First-principles data

intermetallic Pd2Ag7Cu3Sn4 (space group Pm), -3.6% axial strain along [001] at fixed cross-section; DFT (PBEsol); density of states within about 0.4 eV of the Fermi level 0.308 states/eV per atom; uniaxial stress, positive in tension -6.474 GPa
chalcopyrite AgAlSe2, using the AgGaSe2 cell parameters; r2SCAN meta-GGA; lowest optical phonon at the zone centre (negative if imaginary) 29.76 cm⁻¹
MnO (manganese oxide) (space group R-3m), under biaxial strain of -3% in the (0001) plane, other dimensions fixed; DFT (PBE); energy relative to the unstrained cell 24.24 meV/atom; mean in-plane stress, positive in tension -12.55 GPa
ScGa2N3 (scandium gallium nitride) (space group Imm2); DFT (PBEsol); formation energy -0.90 eV per atom
RbCaInP2 (rubidium calcium indium phosphide) (space group P-4m2); DFT (PBE) (remark: without LO-TO splitting); highest zone-center phonon frequency 305 cm⁻¹
Cl1 Re3 S4 (space group P-1), biaxially strained by +3% in the (001) plane; PBE+D3(BJ); lattice constant a 6.534 Å; lattice constant b 6.588 Å; lattice constant c 8.458 Å; density 7.199 g/cm³; mean distance to the nearest neighbour 2.388 Å; shortest distance from Re to its first shell of neighbours 2.325 Å
VRuO3 (vanadium ruthenium oxide) (space group R3c); DFT (PBEsol); volume 9.7 Å³ per atom
Co1 Sb2 Te4, two-dimensional crystal; DFT (PBE); calculated band gap 0.00 eV
layered perovskite Sr2MoO4; r2SCAN meta-GGA; density of states within about 0.2 eV of the Fermi level 0.330 states/eV per atom
Ta2NbGe6 (tantalum niobium germanide) (space group C222); DFT (PBEsol); density of states within about 0.2 eV of the Fermi level 0.399 states/eV per atom
Sn3Si4Ge7 (space group R3m), -1.6% biaxial strain in the (0001) plane; PET-MAD-S 1.6 (machine-learned potential); volume 23.9 Å³ per atom
Mo4 Se3 Te5 (space group Pm); PBE+D3(BJ); formation energy -0.36 eV per atom
V2MoO8 (vanadium molybdenum oxide), two-dimensional crystal, +0.5% uniaxial strain along the shortest lattice vector; r2SCAN meta-GGA; calculated smallest direct gap 2.101 eV
wurtzite AlAs (space group P63mc), sheared by +3% between the [0001] and [11-20] axes; DFT (PBEsol); mean distance to the nearest neighbour 2.451 Å; shortest distance from Al to its first shell of neighbours 2.451 Å; longest distance from Al to its first shell of neighbours 2.467 Å
Ag4Cr3CoO8 (silver chromium cobalt oxide) (space group C2/m); PBE+U; formation energy -1.52 eV per atom
KRuSn2O6 (potassium ruthenium tin oxide) (space group P4/mmm); DFT (PBEsol); net magnetic moment 0.50 μB per atom